Computed values

hydroxylated β-Ga2O3(010), with 5.8 terminal OH and 5.8 bridging OH per nm², etch step *Ga + *OH + HF(g) + HF(g) → *Ga-F + HF(g) + H2O(g) (HF turning OH into H2O, with a second HF as the proton's relay), 1.37 nm² cell; r2SCAN+rVV10; length of the new Ga-F bond in the product: 1.85 Å
GaN(10$\bar{1}$0) with each surface Ga terminated by one F and each surface N by one H, etch step *Ga + *NH + HF(g) + NH3(g) → *Ga-F + *NH-H + NH3(g) (HF splitting its H-F bond over Ga and NH, with NH3 as the proton's relay), 0.99 nm² surface cell; r2SCAN+rVV10 (remark: the product has a lower form); length of the new Ga-F bond in the product: 1.83 Å; length of the new N-H bond in the product: 1.03 Å